First-principles data

LDA run on monoclinic PbSnSSe [Pm] (remark: doubtful: the k-points may have missed a band edge, or a crossing of bands) finished: hole mass (harmonic mean over directions) = 0.277 m_e
LDA run on SnTiTe4 [P-3m1], at 1.5 GPa finished: volume = 26.3 Å³/atom